## ErCu2Ga2 [P4/nmm, no. 129]
DFT-r2SCAN results
volume: 16 Å^3/atom

## defect chalcopyrite ZnAl$_2$Te$_4$
an optimally tuned hybrid (PBE-based, with a spin-orbit correction) results
calculated band gap indirectness (E$_{dir}$ − E$_g$) from the optimally tuned hybrid: 0.01 eV